Formula; Symmetry; System; experimental value; Method; Remark; Formation enthalpy [eV per atom]
monoclinic ZrO2; -; -; formation enthalpy -263.1 kcal/mol (monoclinic, 298 K); LDA; -; -3.90
tetragonal CaFeCO2; P4/mmm, tetragonal; -; -; rev-vdW-DF2; -; -0.95
cubic ordered Ba0.5Sr0.5Hf0.5Zr0.5O3; F-43m, cubic; -; -; r2SCAN; -; -3.68
orthorhombic ordered Cd1.5Zn1.5Ga; Amm2, orthorhombic; -; -; PBE; doubtful: it includes the strain energy of another functional's geometry; 0.11
KVAs; P4/nmm; -; -; LDA; doubtful: it includes the strain energy of another functional's geometry; -0.38
tetragonal K2La2Sn3O10; I4/mmm, tetragonal; -; -; PBE; -; -2.15
hexagonal TaSiC2; P63mc, hexagonal; -; -; PBE; -; 0.07
6H-SiC; P63mc; started as P63mc; formation enthalpy -65.2 kJ/mol (6H, 298 K); PW91; doubtful: it includes the strain energy of another functional's geometry; -0.29
NaBiTi2O6; I-42m; -; -; SevenNet-0 (machine-learned potential); -; -2.44
monoclinic Li2YBiS4; C2/m, monoclinic; -; -; revPBE; -; -1.31
monoclinic YNbO4; P21/c, monoclinic; -; -; PBEsol; -; -3.20
tetragonal NaLaBi; I4/mmm, tetragonal; -; -; PBE; -; -0.47
orthorhombic Cd3MnS4; Pmm2, orthorhombic; -; -; r²SCAN+rVV10; doubtful: it includes the strain energy of another functional's geometry; -0.92
tetragonal ordered Sc0.5In0.5N; I41/amd, tetragonal; -; -; PBEsol; -; -0.92
rock-salt MoN; -; -; MoN (phase not stated): formation enthalpy -0.369 eV/atom; PBEsol; -; -0.24
tetragonal ordered Cd0.2Zn0.8S; I-4m2, tetragonal; -; -; PET-MAD-S 1.6 (machine-learned potential); -; -0.98